Formula  Space group  Case  Method  Remark  Result
perovskite-type BaZrO3 in which calcium replaces 1 of the barium atoms in 8 formula units  -  stress-free, space group Pm  r2SCAN+rVV10  not checked against measurements  max. O displacement from ideal site 0.35 Å
alpha-Al2O3  R-3c  bromine-for-oxygen substitution, N↑ − N↓ equivalent to 1 μB at q = +2 and 0 μB at q = +1, higher-lying local minimum at q = +1  HISS + one-dimensional multiphonon theory with HSE06 coupling  one charge is never the lowest (negative U); from an extrapolated curve; other routes probably dominate; such values missed their lab check badly, and real capture can be far faster  σ_p (direct multiphonon, 300 K, q = +1) 3e-21 cm²
bond cleavage in COOH* yielding CO* and OH* on the Sc/Si-terminated (010) facet of ScSi (axes chosen so that c < a < b)  -  -  optB88-vdW//rev-vdW-DF2  the same calculation in rev-vdW-DF2 missed its lab check; the program warned about an electronic state; the saddle is mainly another motion than the bond's breaking  forward activation barrier from the adsorbed reactant 0.33 eV
gaseous AlO2  -  name: aluminium dioxide  ωB97M-V//ωB97X-D3(BJ)  a ground state's spin is unsure; spin-contaminated  ΔE_relax (cation, neutral geometry → rearranged cation geometry) -0.21 eV
gaseous AlCl(NH2)2  -  name: diamidochloroaluminium  ωB97M-V//ωB97X-D3(BJ)  -  IE_v 9.77 eV
Si  -  substitutional gold adjacent to interstitial fluorine, M_tot = 0 μ_B at q = +2, M_tot = 1 μ_B at q = +1  HSE06  it has rearranged away from the named sites; such energies were too low in their lab check  vertical emission energy for radiative capture of an electron by the defect in charge state +2 0.90 eV; vertical electron photoionization energy of the defect in charge state +1 1.11 eV; vertical hole photoionization energy of the defect in charge state +2 0.24 eV
rock-salt-structured MgO with Mg-site Be substitution (8 in 16 f.u.)  -  one special quasirandom structure, stress-free, space group P1, pseudo-cubic axes ordered a ≤ b ≤ c  PBEsol  not checked against measurements; the rock-salt cell is probably only metastable; includes local shifts around the defects  average polar shift of Mg in the a direction 0.001 Å; mean polar displacement Δ_Mg along b 0.036 Å; site-averaged Mg polar displacement δ_c 0.094 Å; point-charge polarization with formal ionic charges 69.7 μC/cm²
α-Si3N4  P31c  Br on N's site, on the 6c site with 3 Si neighbours at a mean 1.73 Å  r2SCAN  -  number of unpaired spins in charge state +2 0.0; number of unpaired spins in charge state 0 0.0; number of unpaired spins in charge state -1 1; number of unpaired spins in charge state -2 0.0; number of unpaired spins in charge state -3 1; Br site-projected magnetic moment inside the PAW augmentation sphere, defect charge -1 0.04 μ_B
ZrO2  P42/nmc  cerium-for-zirconium substitution  r2SCAN with HSE06 band edges  not checked against measurements  minimum stable charge state -1 e
monoclinic Ga2O3  -  copper-for-gallium substitution, octahedral Ga site, neutral, 2 unpaired electrons, averaged over directions  PBEsol (partly with r2SCAN force constants) + T-matrix and Boltzmann transport  the same calculation in r2SCAN missed its lab check; leaves out scattering by the defect's spin or reorientation  threshold defect concentration (10% decrease in lattice thermal conductivity κ_lat, 300 K) 4.4e+20 cm⁻³
NbAs  I41md  free-standing [110] nanowire (d = 1.29 nm), 36 atoms per unit cell, composition Nb18As18  PBEsol on rescaled r2SCAN geometries  not checked against measurements; partly reconstructed from the ideal cut  energy per atom relative to the bulk crystal at 0 K 0.549 eV per atom; surface excess energy based on nominal area at 0 K 1.62 J/m^2
In-Ga-Zn oxide (amorphous, 1:3:6 metal atomic ratio)  -  O atom (bonded to 1 In, 1 Ga and 1 Zn; 2.96 Å from the defect) at interstitial H (charge -1; as a hydroxyl; nearest metals Ga at 2.3 Å, Zn at 2.4 Å, Zn at 2.5 Å, Zn at 2.6 Å and Zn at 2.6 Å)  r2SCAN  such values missed their lab check; a learned potential made the glass; metals trap two of the electrons, and in HSE06 such forms are almost never as stable as charge +1; includes a lasting rearrangement of the glass  C_Q(¹⁷O) 6.69 MHz; EFG asymmetry parameter η 0.27
clean Ru(0001) surface  -  reaction Ru(EtCp)(dmpd) → C14H19Ru* + H* (by C-H scission; Ru(EtCp)(dmpd) = (2,4-dimethylpentadienyl)(ethylcyclopentadienyl)ruthenium) at a full inhibitor layer of (dimethylamino)trimethylsilane (bound by SiMe3(NMe2) → SiC5H14N* + ½ H2; 1.9 per nm²), cell footprint 1.57 nm², gas pressure set to 10 Pa  transition-state theory on optB88-vdW//r2SCAN+rVV10  not checked against measurements; assumes that the H is carried off; the inhibitors move aside, over an unknown barrier; with estimated vibrations  log10 of the net rate per site in s⁻¹ at 150 °C, ignoring competing reactions -3.6; log10 of the net rate per site in s⁻¹ at 250 °C, ignoring competing reactions -3.2; log10 of the net rate per site in s⁻¹ at 350 °C, ignoring competing reactions -2.8
SnO2:Cl (P42/mnm, 2.08% of the O sublattice, [Cl] = 1.1×10²¹ cm⁻³)  -  periodic array of neutral dopants, at the undoped r2SCAN lattice, site symmetry mm2  r2SCAN  not checked against measurements; another form is close in energy, and other methods may prefer it  (c − c₀)/c₀ expected on cell optimisation 0.620 %; relative linear expansion perpendicular to c expected on cell optimization 0.801 %; ratio of linear lattice strain to dopant concentration, ε/N 6.44 Å3; theoretical bandgap variation arising from impurity-induced lattice strain alone -0.253 eV
cubic diamond (C)  -  substitutional copper, charge -2, spin 1/2, about Cs symmetry, nucleus: C with 3 C at 1.48 to 1.50 Å and 1 Cu at 1.78 Å, 1.78 Å from the atom with the most spin, mean of 2 alike  r2SCAN on HSE06 geometries  -  Voronoi spin population of the atom 0.056 electrons
Si-F cleavage by OH⁻(aq) in Si(OH)2F-F  -  3 additional explicit water molecules, 1 M etchant, associative mechanism  ωB97M-V/SMD//B3LYP-D4  this method missed its lab check  electronic energy of the entrance-channel complex relative to the separated-reactant asymptote -111.8 kJ/mol; ΔE_el(separated reactants → TS1, Si–O formation + H transfer) -59.0 kJ/mol; electronic energy ΔE of the addition intermediate referenced to the free reactants -139.2 kJ/mol; ΔE(TS2, Si–F cleavage) relative to separated reactants -112.5 kJ/mol; E_elec(PC) rel. to isolated reactants -126.0 kJ/mol